When Zr$_4$Co$_7$Ge$_6$ [Im$\bar{3}$m] (uniaxial strain ∥ [001]: +1%) is calculated with r2SCAN meta-GGA, the density of states within about 0.4 eV of the Fermi energy is 0.439 states/eV per atom, the strain energy per atom is 1.033 meV per atom and the uniaxial stress σ (positive in tension) is 2.337 GPa.